Simulation summary

With DFT-r2SCAN, we obtain for Sr2AlRhO6 in P63/mmc a formation energy of -2.40 eV/atom.
With DFT-r2SCAN, we obtain for LaRuOsB2 in F222 a density of 9.83 g/cm³, an energy above competing phases of -5 meV/atom, a cohesive energy of 6.71 eV/atom and a states at Fermi level of 0.33 per eV per atom.
With DFT-PBEsol, we obtain for Na2Au2Zn in I4/mmm (wavelength: 633, thickness: 10) a mean absorption of a small sphere in water from 400 to 700 nm of 12.1 μm² per μm³, a mean absorption of a small sphere in water from 700 to 1350 nm of 30.2 μm² per μm³ and a mean ε2 of the transitions between bands from 800 to 2500 nm of 0.1.
Calculations on Zn4In5RhV2O18 in C2/m with DFT-r2SCAN yield a net magnetic moment of 0.00 μB/atom.
Calculations on ScHfPd6 in Fm-3m with DFT-r2SCAN yield a shear modulus of 84 GPa and a Young's modulus of 219 GPa.
Calculations on Be3CoSe4 in P-43m (temperature: 300) with Boltzmann equation in r²SCAN yield a mean width of the phonons, as a share of their frequency, at 300 K by the Boltzmann equation in r2SCAN of 0.36 % and a share of the lattice thermal conductivity that is tunnelling between modes at 300 K by the Boltzmann equation in r2SCAN of 0.59 %.
With a learned potential, harmonic, on a structure that the potential relaxed and DFT didn't, we obtain for Ni8BeGe3 in Pm (element: Be) a lowest optical phonon at Γ (negative if imaginary) by a learned potential of 94 cm⁻¹, a highest phonon at Γ without the LO shift by a learned potential of 445 cm⁻¹, a lowest phonon among the waves that double the cell (negative if imaginary) by a learned potential of 51 cm⁻¹, a most imaginary phonon (negative, or 0 if there is none) by a learned potential of 0 cm⁻¹, a top of the phonon spectrum by a learned potential of 452 cm⁻¹ and a mean phonon frequency by a learned potential of 210 cm⁻¹.
Calculations on Mg2TiS4 in Cmmm with TASK yield a calculated band gap of 1.09 eV.
Calculations on TlAgBi2SnSe2S3 in R3m with r²SCAN+rVV10 yield a density of 7.20 g/cm³, an energy above competing phases of 30 meV/atom and a cohesive energy of 3.29 eV/atom.
With DFT-r2SCAN, we obtain for Cu2HgTiS4 in P-42m a volume of 22.7 Å³/atom.
With DFT-r2SCAN, we obtain for LaRu2Sn2 in P4/nmm a formation energy of -0.38 eV/atom.
With DFT-r2SCAN, we obtain for VSe in P63/mmc a largest atomic moment of 2.38 μB, a magnetisation of 0.00 T and a lead of parallel spins over the best other order of -240 meV per magnetic atom.
With DFT-r2SCAN, we obtain for LiBe2AlS4 in Pc (temperature: 500) a lattice thermal conductivity in its best direction at 500 K by the Boltzmann equation in r2SCAN of 15.48 W/(m K), a mean lattice thermal conductivity with one isotope of each element at 500 K by the Boltzmann equation in r2SCAN of 14.16 W/(m K), a share of the heat-carrying phonons' scattering that is by four-phonon collisions at 500 K by the Boltzmann equation in r2SCAN of 9.2 %, a free path beyond which half of the heat is carried at 500 K by the Boltzmann equation in r2SCAN of 80.8 nm, a lattice thermal conductivity along a at 500 K by the Boltzmann equation in r2SCAN of 15.43 W/(m K) and a lattice thermal conductivity along b at 500 K by the Boltzmann equation in r2SCAN of 12.57 W/(m K).
With HSEsol, we obtain for GaAlSb2 in P-4m2 (remark: without LO-TO splitting) a highest zone-center phonon frequency of 339 cm-1.
With HSE06+D3, we obtain for SnSbSeSF in C2/m an electronic permittivity of 9.64, a lowest optical vibration at Γ of 22 cm⁻¹, a highest vibration at Γ, with the longitudinal shift of 368 cm⁻¹ and a birefringence within the layers of 0.707.
With r²SCAN, quasi-harmonic to first order, we obtain for BeW6O12 in R3 a mean linear thermal expansion at 300 K by r2SCAN of 3.6 10⁻⁶/K, a mean linear thermal expansion from 300 to 1000 K by r2SCAN of 4.7 10⁻⁶/K, a mean Grüneisen parameter at 300 K by r2SCAN of 0.67 and a thermal pressure coefficient at 300 K by r2SCAN of 1.62 MPa/K.